First-principles data

r²SCAN predicts that Ba2Pt8P (barium platinum phosphide) (No. 38) (remark: metallic, and in good metals electrons carry most of the heat) has a B/G of 2.58, a P-wave velocity V_P of 3.88 km/s, a transverse acoustic velocity of 1.96 km/s, a Debye-averaged speed of sound of 2.20 km/s, a T_Debye of 243 K and a κ_min of 0.60 W/(m·K). r2SCAN+rVV10 gives C7H10S2 (No. 43) an average Bader charge of C of -0.06 e, an average Bader charge of H of 0.05 e and an average Bader charge of S of -0.06 e. r²SCAN gives Hf3Mo2Ag intermetallic (No. 123) a reflection dip wavelength λ_dip of 560 nm and a reflectivity at the bottom of the spectral dip of 40 %. r2SCAN+U predicts that CaV2O4 (calcium vanadium oxide) (No. 160) has a DOS effective mass m_d* of the conduction band of 17 m₀, an effective density of states in the conduction band at 300 K of 1.8e+21 per cm³, a splitting between the lowest CB and the next like-spin CB of 0.00 eV, a m_h* of 8.5 m₀, a density-of-states mass m_d* for holes of 7.2 m₀ and an effective density of states for holes at T = 300 K of 4.8e+20 per cm³. r²SCAN predicts that MgMnTiS4 (magnesium manganese titanium sulfide) (No. 74) has an average Bader volume of Mg of 6.5 Å^3, an average Bader volume of Mn of 11.0 Å^3, an average Bader volume of Ti of 9.2 Å^3 and an average Bader volume of S of 28.4 Å^3. r2SCAN+U+rVV10 gives AgMn5Cl12 (silver manganese chloride) (No. 12) a highest spin moment in any atom-centred sphere of 4.49 Bohr magnetons. r2SCAN+rVV10 gives Na2SnSe3 (C2/m) a nearest-neighbour bond length d(Sn–Se) of 2.71 Å and a nearest-neighbour bond length d(Na–Se) of 2.87 Å. r²SCAN predicts that Li5Nb6O18 (lithium niobium oxide) (No. 1) has an elastic constant C24 of -7.6 GPa, an elastic constant C25 of -11.7 GPa, an elastic constant C26 of 1.2 GPa, an elastic constant C34 of -0.6 GPa, an elastic constant C35 of -10.2 GPa and an elastic constant C36 of 6.0 GPa. r²SCAN gives LaRu2AsN (Cmcm) a N(E_F) of 0.48 per eV per atom. r²SCAN gives Ag6In intermetallic (No. 148) a N(E_F) of 0.29 per eV per atom. HSE predicts that C8H14N4O (P-1) has a computed minimum direct band gap of 4.15 eV and a computed energy gap including spin-orbit interaction of 4.11 eV. r2SCAN+U predicts that perovskite MnVO3 has a CBM effective mass of 1.40 m₀. r2SCAN+rVV10 predicts that C16H15AgN4O3S (No. 2) has a pressure derivative of the band gap of -148 meV/GPa, a computed bandgap volume deformation potential α_V of 1.58 eV, a computed volume deformation potential of the minimum direct band gap of 1.49 eV and a bulk modulus −V(∂P/∂V) of 10.7 GPa. r²SCAN predicts that YNi4CuSn2 intermetallic (No. 166) has a volume of 15.6 Å3/atom. r²SCAN gives FeCo6Ga intermetallic (No. 187) an average Bader volume of Fe of 10.7 Å^3, an average Bader volume of Co of 11.2 Å^3 and an average Bader volume of Ga of 11.8 Å^3. r²SCAN predicts that Ag2 S3 Si1 (No. 15) has a volume of 21.4 Å3/atom.